Calculated properties

compound, symmetry, functional, result
Ba-Sr-Ca-Ni compound BaSr2CaNi, P4/mmm, DFT (r2SCAN), "electrons per atom (filled shells, Ba 5p) 6.0; band centre from the Fermi level (filled shells, Ba 5p) -14.86 eV; electrons per atom (filled shells, Ni 3d) 9.2; band centre from the Fermi level (filled shells, Ni 3d) -1.35 eV"
palladium tin antimonide (Pd4SnSb3), Imm2, DFT (r2SCAN), "electrons per atom (filled shells, Pd 4d) 9.3; band centre from the Fermi level (filled shells, Pd 4d) -3.62 eV; electrons per atom (filled shells, Sn 5s) 1.5; band centre from the Fermi level (filled shells, Sn 5s) -7.53 eV; electrons per atom (filled shells, Sn 5p) 2.5; band centre from the Fermi level (filled shells, Sn 5p) -3.34 eV"
NaEuTl2, Fm-3m, DFT (r2SCAN), "electrons per atom (filled shells, Tl 6p) 1.9; band centre from the Fermi level (filled shells, Tl 6p) -1.24 eV"
Rh-Sn compound Rh7Sn3, C2/m, DFT (r2SCAN), "electrons per atom (filled shells, Rh 4d) 8.4; band centre from the Fermi level (filled shells, Rh 4d) -2.50 eV; electrons per atom (filled shells, Sn 5s) 1.3; band centre from the Fermi level (filled shells, Sn 5s) -8.40 eV; electrons per atom (filled shells, Sn 5p) 2.5; band centre from the Fermi level (filled shells, Sn 5p) -4.31 eV"
YNi2Sn, Fm-3m, DFT (r2SCAN), "electrons per atom (filled shells, Sn 5p) 3.1; band centre from the Fermi level (filled shells, Sn 5p) -3.40 eV"
K2Ni3S4, Fddd, DFT (r2SCAN), "electrons per atom (filled shells, K 3p) 6.0; band centre from the valence band top (filled shells, K 3p) -14.43 eV; electrons per atom (filled shells, Ni 3d) 8.7; band centre from the valence band top (filled shells, Ni 3d) -1.62 eV; electrons per atom (filled shells, S 3p) 4.8; band centre from the valence band top (filled shells, S 3p) -3.76 eV"
thallium cerium protactinium sulfide (Tl2Ce2PaS6), C2/m, r2SCAN+rVV10, "electrons per atom (filled shells, Pa 6d) 2.4; electrons per atom (filled shells, Pa 5f) 1.8; band centre from the valence band top (filled shells, Pa 5f) -1.37 eV; electrons per atom (filled shells, S 3p) 4.5; band centre from the valence band top (filled shells, S 3p) -3.47 eV"
NaPt3O4, Pm-3n, DFT (r2SCAN), "electrons per atom (filled shells, Pt 5d) 8.2; band centre from the Fermi level (filled shells, Pt 5d) -3.48 eV; electrons per atom (filled shells, O 2p) 5.0; band centre from the Fermi level (filled shells, O 2p) -5.29 eV"
silver gold chromium selenide (AgAuCr2Se4), P-6m2, DFT (r2SCAN), "electrons per atom (filled shells, Se 4p) 4.6; band centre from the valence band top (filled shells, Se 4p) -3.27 eV"
Zr-V-Ru compound Zr6VRu5, Immm, DFT (r2SCAN), "electrons per atom (filled shells, Zr 4d) 2.9; band centre from the Fermi level (filled shells, Zr 4d) -2.74 eV; electrons per atom (filled shells, V 3d) 3.8; band centre from the Fermi level (filled shells, V 3d) -1.86 eV; electrons per atom (filled shells, Ru 4d) 7.4; band centre from the Fermi level (filled shells, Ru 4d) -2.75 eV"
Ag3IBr6, P21, r2SCAN+rVV10, "electrons per atom (filled shells, Ag 4d) 9.8; band centre from the valence band top (filled shells, Ag 4d) -2.78 eV; electrons per atom (filled shells, I 5p) 4.4; band centre from the valence band top (filled shells, I 5p) -3.22 eV; electrons per atom (filled shells, Br 4p) 5.4; band centre from the valence band top (filled shells, Br 4p) -2.30 eV"
barium thulium nickel oxide (BaTm2NiO5), Immm, r2SCAN+U, "electrons per atom (filled shells, O 2p) 5.1; band centre from the valence band top (filled shells, O 2p) -2.60 eV"
CeNiSi, I41md, DFT (r2SCAN), "electrons per atom (filled shells, Si 3p) 3.0; band centre from the Fermi level (filled shells, Si 3p) -2.42 eV"
Zr-Au-Zn-Ga compound ZrAuZnGa, Pmmm, DFT (r2SCAN), "electrons per atom (filled shells, Zr 4d) 3.4; band centre from the Fermi level (filled shells, Zr 4d) -2.11 eV; electrons per atom (filled shells, Au 5d) 9.6; band centre from the Fermi level (filled shells, Au 5d) -5.00 eV; electrons per atom (filled shells, Zn 3d) 10; band centre from the Fermi level (filled shells, Zn 3d) -7.29 eV"
CsBaP3, C2/m, r2SCAN+rVV10, "electrons per atom (filled shells, Cs 5p) 5.9; band centre from the valence band top (filled shells, Cs 5p) -9.83 eV; electrons per atom (filled shells, Ba 5p) 6.0; band centre from the valence band top (filled shells, Ba 5p) -13.66 eV; electrons per atom (filled shells, P 3p) 4.0; band centre from the valence band top (filled shells, P 3p) -3.33 eV"
Ta-Ru compound Ta4Ru, I4/m, DFT (r2SCAN), "electrons per atom (filled shells, Ta 5d) 4.0; band centre from the Fermi level (filled shells, Ta 5d) -2.25 eV; electrons per atom (filled shells, Ru 4d) 7.2; band centre from the Fermi level (filled shells, Ru 4d) -3.13 eV"
Ti-Nb-Zn compound Ti6NbZn5, Cmmm, DFT (r2SCAN), "electrons per atom (filled shells, Ti 3d) 3.1; band centre from the Fermi level (filled shells, Ti 3d) -1.28 eV; electrons per atom (filled shells, Nb 4d) 4.8; band centre from the Fermi level (filled shells, Nb 4d) -1.37 eV; electrons per atom (filled shells, Zn 3d) 9.9; band centre from the Fermi level (filled shells, Zn 3d) -7.12 eV"
Y-Au-In compound Y3AuIn2, P4/mmm, DFT (r2SCAN), "electrons per atom (filled shells, In 5p) 2.3; band centre from the Fermi level (filled shells, In 5p) -2.12 eV"
Sr-La-Pd-Pt compound SrLaPdPt, Amm2, DFT (r2SCAN), "electrons per atom (filled shells, Pt 5d) 9.1; band centre from the Fermi level (filled shells, Pt 5d) -3.27 eV"
Ti3VTe8, R-3m, r2SCAN+rVV10, "electrons per atom (filled shells, Ti 3d) 2.8; band centre from the Fermi level (filled shells, Ti 3d) -2.28 eV; electrons per atom (filled shells, V 3d) 3.8; band centre from the Fermi level (filled shells, V 3d) -1.59 eV; electrons per atom (filled shells, Te 5s) 1.8; band centre from the Fermi level (filled shells, Te 5s) -11.06 eV"
Sr-Ni-Pd-Sn compound Sr2Ni3PdSn4, P-4m2, DFT (r2SCAN), "electrons per atom (filled shells, Ni 3d) 9.0; band centre from the Fermi level (filled shells, Ni 3d) -1.63 eV; electrons per atom (filled shells, Pd 4d) 9.4; band centre from the Fermi level (filled shells, Pd 4d) -3.37 eV; electrons per atom (filled shells, Sn 5s) 1.5; band centre from the Fermi level (filled shells, Sn 5s) -7.55 eV"
PbCr3(BO3)4, R32, r2SCAN+U, "electrons per atom (filled shells, Pb 6s) 1.7; band centre from the Fermi level (filled shells, Pb 6s) -5.61 eV; electrons per atom (filled shells, Pb 6p) 0.8; band centre from the Fermi level (filled shells, Pb 6p) -4.19 eV; electrons per atom (filled shells, Cr 3d) 4.0; band centre from the Fermi level (filled shells, Cr 3d) -2.36 eV"
sodium rhenium fluoride (Na2ReF7), C2/c, DFT (r2SCAN), "electrons per atom (filled shells, Re 5d) 4.0; band centre from the valence band top (filled shells, Re 5d) -4.91 eV; electrons per atom (filled shells, F 2p) 5.6; band centre from the valence band top (filled shells, F 2p) -4.78 eV"
CuPdSe, C2/m, DFT (r2SCAN), "electrons per atom (filled shells, Cu 3d) 9.7; band centre from the Fermi level (filled shells, Cu 3d) -2.71 eV; electrons per atom (filled shells, Pd 4d) 9.3; band centre from the Fermi level (filled shells, Pd 4d) -2.71 eV; electrons per atom (filled shells, Se 4p) 4.4; band centre from the Fermi level (filled shells, Se 4p) -4.23 eV"